DFT results

Crystal	Case	Functional	Remark	Average reaction energy per adsorbate (uncoated surface and gas as reference, negative = favourable) [eV]	ΔE_rxn per unit area (vs uncoated surface + gas, negative if exothermic) [eV/nm²]	WF of the uncoated surface [eV]
unmodified copper (111)	ordered monolayer of the carboxylic acid C11H5F17O2 (R-COOH → RCOO* + ½ H2, R = 1H,1H,2H,2H-perfluorodecyl), 2.6 molecules/nm², 1 per cell	rev-vdW-DF2	not checked against measurements	-1.07	-2.8	5.08